At the v2-sregTM level, Zn2Sn2Ge2P2BiAs in P1 (2 + 2 superlattice) shows a mean density of states in a window of roughly ±0.4 eV centred on EF of 0.137 states/eV per atom.
According to PBEsol, CoNiPdInSb in Pmc2_1 (2 + 2 superlattice) has a mean density of states in a window of roughly ±0.4 eV centred on EF of 0.756 states/eV per atom and a spin polarization near the Fermi level of -7.08 %.
According to LDA, YZrCoNiAl in Pmm2 (2 + 2 superlattice) has a mean density of states in a window of roughly ±0.4 eV centred on EF of 0.971 states/eV per atom.
At the WC level, Y6Ru4ZnCd intermetallic in P4/mmm (2 + 2 superlattice) (remark: doubtful: differences from other cells or methods may come from unequal k-meshes, smearings or other settings) shows a mean density of states in a window of roughly ±0.4 eV centred on EF of 0.650 states/eV per atom.